[PBEsol+D3(BJ)] In8Sb2AsP3 in Pm (remark: doubtful: it includes the strain energy of another functional's geometry): formation energy = 0.0 eV/atom
[GGA-PBEsol] HfTiZr2O2 in P1: formation energy = -1.8 eV/atom
[r²SCAN] InAl5P2As4 in Cm: formation energy = -0.6 eV/atom
[PET-OMat-S (machine-learned potential)] L12 Pd3Cr in Pm-3m: formation energy = -0.1 eV/atom
[GGA-PBEsol] Cd3Sn2SeTe4 in Cm: formation energy = -0.2 eV/atom
[SevenNet-l3i5 (machine-learned potential)] Ni3Co4Ag in C2/m: formation energy = 0.2 eV/atom
[BEEF-vdW] Zn3Hg2Mg3S8 in P3m1 (remark: doubtful: it includes the strain energy of another functional's geometry): formation energy = -0.9 eV/atom
[GGA-PBEsol] SnHf3 in Pm-3m: formation energy = -0.3 eV/atom
[r²SCAN] AlInScMg in Pmmm: formation energy = -0.4 eV/atom
[MACE-MPA-0 (machine-learned potential)] InTi4N3 in P6_3/mmc: formation energy = -1.4 eV/atom
[GGA-PBEsol] Zn2Hg2BeS5 in C222_1: formation energy = -0.6 eV/atom
[GGA-PBEsol] Ga4Rh2Sc in R-3m: formation energy = -0.7 eV/atom